Simulation summary

Within DFT (r2SCAN), Be1 Cd1 Sb4 Si2(101) surface (I-4, tetragonal) (remark: may be polar) is found to have a surface energy of 0.68 J/m². Fe1 Ir1 O6 Sr1(11-22) surface (P312, trigonal) was studied in DFT (r2SCAN), where its surface energy equals 0.75 J/m². Within DFT (r2SCAN), La4 Sb5 Th1(310) surface (I4/m, tetragonal) is found to have a surface energy of 0.58 J/m². B2 Co13 Pr3(11-21) surface (P6/mmm, hexagonal) was studied in DFT (r2SCAN), where its surface energy equals 1.85 J/m². Within DFT (r2SCAN), Ac1 Hf2 N3(101) surface (Immm, orthorhombic) is found to have a surface energy of 1.45 J/m². Within DFT (r2SCAN), N3 Sr1 W1(111) surface (C2/m, monoclinic) is found to have a surface energy of 0.82 J/m². The (100) surface of Ba5Bi2O2 (Ima2) was studied in DFT (r2SCAN), where its surface energy equals 0.41 J/m². Within DFT (r2SCAN), the (301) surface of Fe5Al2B (I4/mcm) (remark: perhaps lowered by a distortion) is found to have a surface energy of 1.89 J/m². Within DFT (r2SCAN), Ag4 Al8 Ca1(112) surface (I4/mmm, tetragonal) is found to have a surface energy of 0.95 J/m². chalcopyrite LiInTe2(100) surface was studied in DFT (r2SCAN) (remark: perhaps lowered by a distortion), where its surface energy equals 0.44 J/m². The (001) surface of CuGaTe2 (P-4m2) was studied in DFT (r2SCAN), where its surface energy equals 0.37 J/m². Ag1 Cd1 Ga1 Te3(310) surface (C2221, orthorhombic) was studied in r²SCAN+rVV10, where its surface energy equals 0.39 J/m².